DFT results

At the BEEF-vdW level, LiTlZrF6 (P312) (-1.5% biaxial strain in the (0001) plane) shows a volume of 18.2 Å³ per atom.